Compound; Symmetry; Case; Method; Computed smallest direct gap [eV]
orthorhombic AlGa3P3Sb; No. 38; lattice fixed to that of Ga3AlP3As; r2SCAN+D3(BJ); 0.696